amorphous SiO₂ with 4.1 OH per 100 Å² of surface, tris(cyclopentadienyl)lanthanum adsorbed, cell footprint 1.45 nm² by r²SCAN+rVV10 (remark: one patch of a glass that a learned potential made; the slab has a lower form) -> closest approach of the molecule's La to any surface O atom 2.76 angstrom, relative lengthening of the molecule's most elongated La-C bond upon adsorption 4 %, net Bader charge on the adsorbed molecule 0.05 e